β-gallium oxide, N_O–N_O, charge +1, spin 1/2, on the O site with 3 Ga at a mean 1.87 Å and the O site with 3 Ga at a mean 1.87 Å, about C2h symmetry, nucleus: Ga with 6 O at 1.93 to 2.08 Å, 3.74 Å from the atom with the most spin, mean of 4 alike by r²SCAN on HSE06 geometries (remark: this charge is never the stable one) -> quadrupole coupling eQVzz/h of ⁶⁹Ga 11.7 MHz, net spin on the atom (in its Voronoi cell) 0.000 electrons
α-cristobalite SiO2(101) with OSiMe3 and OH coverages of 2.4 and 2.4 nm⁻², Al atom (bonded to 3 Cl, and to O of the surface) of intact adsorbed AlCl3, coverage 0.61 per nm² by r²SCAN on r²SCAN+rVV10 geometries (remark: one of several forms of this termination) -> Bader charge of Al (ground state) 2.40 e, Bader charge of Al (with the core hole, counting its charge) 2.64 e, adsorbate's gain of Bader electrons with the core hole (which overstates the charge transfer) 0.17
SiO2 on Si0.5Ge0.5(001) pseudomorphic to Si, Si atom (bonded to 3 Si at 2.34 to 2.36 Å and 1 Ge at 2.40 Å; 2.0 Å into the Si0.5Ge0.5 from the interface) in a stack by PBEsol ΔSCF on HSE06 geometries (remark: atoms' shifts narrowly missed their lab check; one small model of the interface; the alloy is an ordered stand-in; the frozen core made Si's shifts 12% too large in test molecules) -> core-level Si 2p binding-energy shift (relative to the mean line inside the Si0.5Ge0.5) -0.13 eV, initial-state part of the Si 2p shift (relative to the mean line inside the Si0.5Ge0.5) -0.26 eV, final-state (screening) part of the Si 2p shift (relative to the mean line inside the Si0.5Ge0.5) 0.13 eV
one Li atom on a free-standing GaS monolayer missing one S atom from its upper face by RPBE on r²SCAN+rVV10 geometries (remark: not checked against measurements) -> barrier to pass through the sheet from where it lands (from above) 1.38 eV, barrier to pass through the sheet from where it lands (from below) 1.58 eV
amorphous SiC:H with a hydrogen content of 42 at.% (simulation cell Si40C44H60), reaction Si-CH3 + HF → Si-F + CH4 of one molecule with one Si-CH3 bond, at one 1.85 Å bond picked for a low transition state, with the attacked Si bonded to 4 C, and the leaving C to 3 H and 1 Si at angles of 105°, 111° and 116° to the bond by r²SCAN on r²SCAN+rVV10 geometries (remark: the same calculation in r2SCAN+rVV10 missed its lab check on reaction energies; the glass is a bond-switching model) -> reaction energy (from the free gas and the empty glass, with the by-product removed to the gas, negative if favourable) -1.99 eV
initially clean rutile TiO2(110) with 5.2 adsorbed HF molecules per nm², removal of one surface atom as TiF4(g), 1.15 nm² cell by rev-vdW-DF2//r²SCAN+rVV10 (remark: not checked against measurements; a rebuilt layer, which a real surface needn't reach; an upper bound; sensitive to the slab's thickness) -> removal energy (at the easiest site found, with any ligands taken from the surface) 4.65 eV
AlCl* + H* → Al* + HCl* on Al/Sc-terminated Al3Sc(111) by optB88-vdW//rev-vdW-DF2 (remark: the same calculation in rev-vdW-DF2 missed its lab check; only an estimate, as no saddle converged; the top lies below the separated reactants or products) -> activation barrier from the separately adsorbed reactants 1.76 eV
4H-silicon carbide (P63mc), Nb_Si, on the quasi-cubic site of Si, net spin 0 μB at charge +1 and 1 μB at charge 0 by r²SCAN + one-dimensional multiphonon theory with HSE06 coupling (remark: other routes probably dominate; such values missed their lab check badly, and real capture can be far faster) -> direct multiphonon capture cross-section at 300 K (hole capture at charge 0) 3.6e-24 cm²